Computed values

LaMn2Ni3 (P6/mmm) by DFT (r2SCAN) -> volume 15.7 Å³ per atom
RhPd3Pt4 (I4/mmm, tetragonal) by DFT-PBE -> formation energy -0.01 eV per atom
CsNiI3 (Pm-3m) by r2SCAN+rVV10 -> magnetic moment 0.00 μB per atom
ThTiO4 (I41/a, tetragonal) by hybrid DFT (HSE06) -> calculated least direct gap 5.57 eV
Li3Co5O8 (C2/m, monoclinic) by r2SCAN+U -> formation energy -1.49 eV per atom
AlB2-type CaSi2 (P6/mmm) by DFT (r2SCAN) -> density 2.62 g/cm³, energy above competing phases 94 meV/atom, cohesive energy 4.14 eV/atom, states at Fermi level 0.51 per eV per atom; vs observed: CaSi2 (hexagonal, R-3m): density = 2.456 g/cm³
ZrIn3 (Pm-3m, cubic) by DFT (r2SCAN) -> shear modulus 20 GPa, Young's modulus 55 GPa
TiVBe4 (P-3m1, trigonal) by DFT (r2SCAN) -> largest atomic moment 0.92 μB, magnetisation 0.00 T, size of the spin polarisation at Fermi level 0.0 %, lead of parallel spins over the best other order -6 meV per magnetic atom